DFT results

Task: estimate the PBEsol result for ordered Lu₂In₀.₅Ga₀.₅N (P-6m2) (on the lattice of Y4InGaN2).
Answer: bulk modulus B0 69 GPa

Task: estimate the PET-OMAD-S+D3(BJ) (machine-learned potential) result for ZrPt₂S₆ (C2/m) (remark: doubtful: it relaxed to a cell whose proportions differ from the given one's by over 8%).
Answer: bulk modulus B0 56 GPa